DFT results

## K4PtP2S8 [P-1, no. 2]
B3LYP results
remark: without LO-TO splitting
top optical phonon: 577 cm-1

## RuPd2NiGe2 [P-4m2, no. 115]
DFT (r2SCAN) results
resistivity from phonons at 300 K (in the basal plane): 64.38 μΩ cm
resistivity from phonons at 300 K (along c): 85.23 μΩ cm
electron-phonon coupling constant λ: 0.937
electrons' mean free path at 300 K: 2.106 nm

## Cs4Pt2S2TeSe [Cm, no. 8], at 4 GPa
DFT (PBEsol) results
remark: without LO-TO splitting
top optical phonon: 334 cm-1

## GaI (gallium(I) iodide) [C2/m, no. 12]
rVV10 results
remark: without LO-TO splitting
top optical phonon: 298 cm-1